{"formula": "K₂Re₃Se₆", "sg": "C2/c", "xc": "DFT (r2SCAN)", "m_h* along b [m0]": 0.67, "m_h* along c [m0]": 3.4, "effective mass of holes in the a direction [m0]": 24}
{"formula": "Na₃PtGa₃O₈", "sg": "R-3m", "xc": "r²SCAN shifted to the HSE06 gap", "long-wavelength refractive index": 1.90, "electronic contribution to the dielectric constant": 3.62, "n at 589 nm": 1.94, "static electronic birefringence": 0.148, "birefringence (λ = 589 nm)": 0.162, "Abbe value": 36}
{"formula": "LiThPt₂Ga₂", "sg": "P-3m1", "xc": "DFT (r2SCAN)", "free-carrier plasma energy without interband screening [eV]": 4.64, "minimum principal-axis bare plasma energy ħω_p,min [eV]": 3.89, "lowest-energy plasmon [eV]": 14.14, "LSPR quality factor −ε′/ε″ (λ = 633 nm)": 0.60, "solar absorptance of an opaque sample [%]": 37, "visible light transmittance of a 10 nm film [%]": 38}
{"formula": "Gd₂MgGe₂", "sg": "P4/mbm", "xc": "DFT (r2SCAN)", "Gd 5d projected DOS at the Fermi level (states/eV per Gd atom)": 0.33, "Gd 4f projected DOS at the Fermi level (states/eV per Gd atom)": 0.013, "Ge 4s projected DOS at the Fermi level (states/eV per Ge atom)": 0.003, "Ge 4p projected DOS at the Fermi level (states/eV per Ge atom)": 0.11}
{"formula": "Ba₅GaAt₅", "sg": "C2/m", "xc": "r²SCAN+rVV10", "mean atomic volume [Å³/atom]": 49.8}
{"formula": "perovskite-type YRh3B", "sg": "Pm-3m", "xc": "DFT (r2SCAN)", "principal component of the electric field gradient at the yttrium site [×10²¹ V/m²]": 0.00, "principal component of the electric field gradient at the rhodium site [×10²¹ V/m²]": -3.73, "(V_xx − V_yy)/V_zz at the Rh site": 0.00, "principal component of the electric field gradient at the boron site [×10²¹ V/m²]": 0.00}
{"formula": "Mg₂SbSe", "sg": "R-3m", "xc": "DFT (r2SCAN)", "⟨V_Bader⟩(Mg) [Å^3]": 6.5, "⟨V_Bader⟩(Sb) [Å^3]": 42.7, "⟨V_Bader⟩(Se) [Å^3]": 35.7}
{"formula": "Ca₄Ir", "sg": "I4₁/amd", "xc": "DFT (r2SCAN)", "interband ε_2 at 0.5 eV": 41, "interband ε_2 at 0.75 eV": 43, "interband ε_2 at 1 eV": 43, "interband ε_2 at 1.25 eV": 21, "interband ε_2 at 1.5 eV": 12, "interband ε_2 at 2 eV": 7.0}